As2 Ga3 P1 [P-3m1, no. 164] by DFT-PBEsol → density of states within about 0.2 eV of the Fermi level 0.457 states/eV per atom, shear modulus (Hill average) 30.11 GPa, Young's modulus (Hill average) 81.02 GPa, elastic constant C11 129.8 GPa, elastic constant C12 61.19 GPa, elastic constant C13 71.61 GPa
Heusler ZrRh2Sn by DFT-PBEsol → density of states within about 0.2 eV of the Fermi level 0.938 states/eV per atom, mean Fermi velocity 2.897 10⁵ m/s
C3 Cr2 V2 [C2/m, no. 12], biaxially strained by +1% in the (001) plane by TM → density of states within about 0.2 eV of the Fermi level 0.673 states/eV per atom
C1 Ge3 Pb2 [Cm, no. 8], external pressure of 8 GPa by LAK → density of states within about 0.2 eV of the Fermi level 0.069 states/eV per atom
Cr1 Mn3 Ni2 [Amm2, no. 38], external pressure of 4 GPa by DFT-r2SCAN → density of states within about 0.2 eV of the Fermi level 1.224 states/eV per atom
Cu3 Nb1 [I4/mmm, no. 139] by DFT-r2SCAN → density of states within about 0.2 eV of the Fermi level 0.350 states/eV per atom, mean Fermi velocity 4.314 10⁵ m/s
Mo3 Nb3 Ru2 [Immm, no. 71] by DFT (LDA) → density of states within about 0.2 eV of the Fermi level 1.050 states/eV per atom
Ga2 In1 [I4/mmm, no. 139], ε_[100] = +2%, uniaxial by DFT (LDA) (remark: doubtful: the k-mesh, or the interpolation on it, may be too coarse) → density of states within about 0.2 eV of the Fermi level 0.387 states/eV per atom, mean Fermi velocity 11.64 10⁵ m/s
As4 Ca2 Ir3 [P4mm, no. 99], +1.5% [001] uniaxial strain, lateral dimensions fixed by rev-vdW-DF2 (remark: doubtful) → density of states within about 0.2 eV of the Fermi level 0.407 states/eV per atom
Ag3 Ca4 Ge1 [R-3m, no. 166], ε_[11-20] = -1.6%, uniaxial by DFT-r2SCAN → density of states within about 0.2 eV of the Fermi level 0.415 states/eV per atom, energy relative to the unstrained cell 1.342 meV/atom, uniaxial stress, positive in tension -1.055 GPa
vanadium diselenide [R3m, no. 160], external pressure of 0.5 GPa by DFT (LDA) → density of states within about 0.2 eV of the Fermi level 0.703 states/eV per atom, mean Fermi velocity 1.966 10⁵ m/s, spin polarisation near the Fermi level -24.64 %, largest spin moment on one atom 0.630 μB
Al3 As4 P1 Sb2 [Imm2, no. 44] by DFT-r2SCAN → density of states within about 0.2 eV of the Fermi level 0.338 states/eV per atom
Co1 Fe1 [Cmme, no. 67] by DFT (LDA) → density of states within about 0.2 eV of the Fermi level 1.299 states/eV per atom, mean Fermi velocity 2.507 10⁵ m/s, spin polarisation near the Fermi level -49.91 %, largest spin moment on one atom 2.324 μB [experiment: Co1 Fe1 (CuZn type, Pm-3m): ordered moment = 3 μB (for Fe, ordered state)]
ordered Ba0.5Sr0.5MgIn3 [C222, no. 21], biaxially strained by -1.5% in the (001) plane by DFT-PBEsol → density of states within about 0.2 eV of the Fermi level 0.303 states/eV per atom, energy relative to the unstrained cell 3.439 meV/atom, mean in-plane stress, positive in tension -1.388 GPa
Co1 Hf1 Mn1 Rh1 [F-43m, no. 216], ε_[001] = +1%, uniaxial by PBEsol+SOC → density of states within about 0.2 eV of the Fermi level 0.496 states/eV per atom, largest spin moment on one atom 3.590 μB, largest orbital moment on one atom, in size 0.053 μB
YAgCuPb [F-43m] by WC → density of states within about 0.2 eV of the Fermi level 0.335 states/eV per atom, mean Fermi velocity 8.499 10⁵ m/s
Al3 Co4 Ge1 [Pmmm, no. 47], ε_[001] = -1%, uniaxial by DFT-r2SCAN → density of states within about 0.2 eV of the Fermi level 0.378 states/eV per atom, spin polarisation near the Fermi level 55.76 %, largest spin moment on one atom 0.617 μB
ZrTiTe4 [P2/m], +2% uniaxial strain along [001] by DFT (LDA) → density of states within about 0.2 eV of the Fermi level 0.351 states/eV per atom, energy relative to the unstrained cell 2.624 meV/atom, uniaxial stress, positive in tension 1.605 GPa
dibarium nitride [R-3m, no. 166] by rev-vdW-DF2 → density of states within about 0.2 eV of the Fermi level 0.595 states/eV per atom, mean Fermi velocity 2.951 10⁵ m/s
MnRuBr6 [C2/m], -1.6% biaxial strain in the (010) plane by r2SCAN+rVV10 → density of states within about 0.2 eV of the Fermi level 0.372 states/eV per atom, spin polarisation near the Fermi level -14.44 %, largest spin moment on one atom 4.373 μB, energy relative to the unstrained cell 3.239 meV/atom, mean in-plane stress, positive in tension -1.127 GPa
Bi1 Cu1 [Pmma, no. 51] by rev-vdW-DF2 → density of states within about 0.2 eV of the Fermi level 0.352 states/eV per atom
germanium selenide [P63/mmc, no. 194], external pressure of 0.5 GPa by DFT (LDA) → density of states within about 0.2 eV of the Fermi level 0.153 states/eV per atom, mean Fermi velocity 6.237 10⁵ m/s
Au1 Cu1 Pd6 [P4/mmm, no. 123], ε_[001] = +2.4%, uniaxial by DFT-r2SCAN → density of states within about 0.2 eV of the Fermi level 0.987 states/eV per atom, energy relative to the unstrained cell 2.551 meV/atom, uniaxial stress, positive in tension 2.260 GPa
Au1 Ba2 Co1 [R3m, no. 160], constrained to the Ba2IrAu lattice by DFT-r2SCAN → density of states within about 0.2 eV of the Fermi level 1.507 states/eV per atom, spin polarisation near the Fermi level -55.88 %, largest spin moment on one atom 1.837 μB